First-principles data

When KTaAs$_2$ [I$\bar{4}$2d] (-0.8% biaxial strain in the (001) plane) is calculated with r2SCAN+SOC, the total energy per atom referenced to zero strain is 0.444 meV per atom and the mean biaxial stress (tension positive) is -0.263 GPa.